First-principles data

Within r²SCAN, HfCa₃Na₂O₆ (C2/m) is found to have a mean electron mass of 0.74 electron masses.
Within r²SCAN, PtRh₇Cr₄ (P1̄) is found to have a sizes of spin moments (with spin-orbit coupling, Cr) of 2.78 μB.
Within r²SCAN, Y₃O₈Se₂Cl (Pnma) is found to have a volume of 15.8 Å³ per atom.
Within r²SCAN, In₂NbTi₃C₂ (P3m1) is found to have a states at the Fermi level per eV per atom of its element (Ti 3d) of 0.46, a states at the Fermi level per eV per atom of its element (Nb 4d) of 0.62, a states at the Fermi level per eV per atom of its element (In 5s) of 0.017, a states at the Fermi level per eV per atom of its element (In 5p) of 0.087 and a states at the Fermi level per eV per atom of its element (C 2p) of 0.019.
KBC₉N₃F₅ (P2₁/c) was studied in r²SCAN, where its shear modulus equals 4.4 GPa, its Young's modulus equals 11.5 GPa, its Poisson ratio equals 0.32, its density equals 1.74 g/cm³, its hydrostatic bulk modulus equals 10.4 GPa and its universal anisotropy index equals 0.58.
Na₂MnC₂O₆ (R3̄) was studied in r2SCAN+U, where its calculated least direct gap equals 4.09 eV.
Within r2SCAN+rVV10, (C₁₂H₁₄N₂)Cl₂ (P1̄) is found to have a distance to the next valence band of 0.06 eV.
Within r2SCAN+rVV10, Cs3Hg2SnBr9 (P-3m1) is found to have a states at the Fermi level per eV per atom of its element (Hg 5d) of 0.018, a states at the Fermi level per eV per atom of its element (Sn 5s) of 0.22, a states at the Fermi level per eV per atom of its element (Sn 5p) of 0.031 and a states at the Fermi level per eV per atom of its element (Br 4p) of 0.060.
ZnScInSe3 (P21/m) was studied in r2SCAN+rVV10, where its hole mass (at 9° from a) equals 0.40 m_e, its hole mass (along b) equals 0.91 m_e and its hole mass (at 9° from the normal to the ab plane) equals 0.97 m_e.
AgV4Te8 (F-43m) was studied in r2SCAN+rVV10, where its plasma frequency equals 1.90 eV, its rms Fermi velocity equals 3.98 ×10⁵ m/s, its resistivity times mean free path equals 60.8 ×10⁻¹⁶ Ω m² and its spin polarisation of current equals -98 %.
CoSrCl₄ (I4₁/a) was studied in r2SCAN+U+rVV10, where its Neel temperature equals 6.8 K, its mean field temperature equals 8.6 K, its Curie Weiss temperature equals -9.0 K, its magnon bandwidth equals 1.5 meV, its fastest magnon speed equals 1.0 km/s and its slowest magnon speed equals 0.82 km/s.
Within r²SCAN, AgBa₂F₈ (Immm) is found to have a shear modulus of 20.8 GPa, a Young's modulus of 54.6 GPa, a Poisson ratio of 0.31, a density of 5.26 g/cm³, a hydrostatic bulk modulus of 46.8 GPa and a universal anisotropy index of 1.3.